First-principles data

According to r2SCAN+U, NiMg3O4 (space group P4/mmm) has a K0 of 175 GPa. At the r²SCAN level, Ge3SiO8 (space group P-421m) shows a volume of 9.0 Å3/atom. According to r2SCAN+rVV10, Sn4InSb7 (space group P-3m1) has an intermediate-to-maximum principal plasma frequency ratio of 1, an integrated solar absorptance A_sol of an optically flat surface of 17 %, a daylight transmittance at a film thickness of 10 nm of 13 %, a −ε′/ε″ (633 nm) of 1.39, a spectral reflectance at 633 nm of 84 % and a polarization-dependent reflectance difference (633 nm) of 0 points. According to perturbation theory (r2SCAN), Sr2BiI (space group R-3m) (temperature: 900, bands: hse06, carriers: electrons, doping: 19) has an AMSET input high-frequency relative permittivity of 6.3. At the r2SCAN+rVV10 level, double perovskite GaAgCs2Br6 shows a K0 of 31 GPa. According to r2SCANh, BaTiOF4 (space group C2) has an optical permittivity ε_opt of 2.72, a min. optical phonon freq. (Γ point) of 90 cm⁻¹ and a max. Gamma-point phonon frequency (incl. LO/TO splitting) of 901 cm⁻¹. At the r²SCAN level, Sc3SiTe2 (space group P-3m1) shows a K0 of 68 GPa. According to r²SCAN, the AlGe2Si2As (01-18) surface (space group P3m1) (remark: may be polar) has a γ_surf of 1.22 J m-2. At the r²SCAN level, Y3SiC (space group Pm-3m) shows a formation energy per atom of -0.58 eV atom⁻¹. According to r²SCAN, the TaNS (201) surface (space group P213) has a γ_surf of 1.20 J m-2. According to r²SCAN, Mn3CoN4 (space group Cmmm) has a formation energy per atom of -0.38 eV atom⁻¹. According to G0W0 from r2SCAN, L12 TiPt3 (space group Pm-3m) has an inelastic lifetime τ of 2 eV electrons in the G0W0 approximation of 2.4 fs, an electron λ_inel (2 eV, G₀W₀) of 1.3 nm, an electron λ_inel (5 eV, G₀W₀) of 1.3 nm, an inelastic lifetime τ of 2 eV holes in the G0W0 approximation of 10.2 fs and a hot-hole inelastic mean free path λh at 2 eV from one-shot GW of 4.6 nm. At the a learned potential, on a structure that the potential relaxed and DFT didn't level, NiMg4Ge (space group Cmce) shows a V_MLIP (MLIP-relaxed geometry, not DFT-relaxed) of 18.81 Å3/atom, a MLIP formation energy (MLIP-relaxed structure, no DFT relaxation) of -0.193 eV atom⁻¹ and a ΔE_MLIP vs. competing phases (MLIP-relaxed, not DFT-relaxed) of 48 meV/atom. At the r2SCAN+rVV10 level, the Sb2TeSe2 (01-18) surface (space group R3m) shows a γ_surf of 0.33 J m-2. At the PBEsol level, the SnTi2C MAX phase (10-11) surface shows a γ_surf of 1.92 J m-2. According to r²SCAN, Al2Ba3C3 (space group P-62m) has a principal EFG component Vzz at Al of 5.33 10²¹ V/m², an Al quadrupolar asymmetry parameter ηQ of 0.00 and a ²⁷Al nuclear quadrupole coupling constant CQ of 18.90 MHz. At the r2SCAN+U level, KBaFeWO5F (space group C2) (temperature: 300) shows a 4-phonon to total scattering rate ratio τ_4ph⁻¹/τ_tot⁻¹ for heat-carrying modes (phonon BTE, r2SCAN+U, 300 K) of 7.2 % and a mean free path at which the normalized cumulative κph reaches 0.5 at 300 K in r²SCAN+U BTE calculations of 20.5 nm. According to ensemble Monte Carlo (on r2SCAN's valleys corrected by HSE06), half-Heusler MgLiP (space group F-43m) has an electron velocity roll-off from the peak field Ep to 2E_p of 20 %, a maximum electron drift velocity of 1.67 10⁷ cm/s, an electric field to reach 90% of the maximum electron drift velocity of 130 kV/cm, a μe along the field (Monte Carlo) of 330 cm² V⁻¹ s⁻¹, an electric field at peak electron drift velocity of 190 kV/cm and an ensemble-averaged electron energy at a field strength of 100 kV/cm of 0.094 eV. According to PBEsol, BiHg5Li3 (space group P-62m) has a volume of 21.1 Å3/atom. At the r²SCAN level, Zn5MgCs4Te8 (space group I222) shows a D_calc of 4.91 g/cc, an E_hull (compound itself excluded from the hull) of 3 meV/atom and a crystal binding energy relative to isolated atoms of 2.59 eV atom⁻¹. At the r2SCAN+U level, K4Cu3O5B (space group P21/m) shows a modulus of rigidity (G) of 13 GPa and an elastic modulus of 33 GPa. At the r2SCAN+rVV10 level, TlCs2As7 (space group P212121) (temperature: 300) shows a c-axis lattice thermal conductivity at 300 K from the Boltzmann transport equation with r2SCAN of 0.17 W/(m·K). According to perturbation theory (r2SCAN), AgP2 (space group P21/c) (temperature: 600, bands: hse06, carriers: holes, doping: 19) has an AMSET input high-frequency relative permittivity of 12.6. According to r2SCAN+rVV10 with independent particles and HSE06's gap, where absorption reaches 1 per μm, HgAg2SiSe3S (space group Cm) (remark: by direct transitions alone, 0.14 eV above the indirect gap) has a photon energy at α = 1 × 10⁴ cm⁻¹ of 1.36 eV.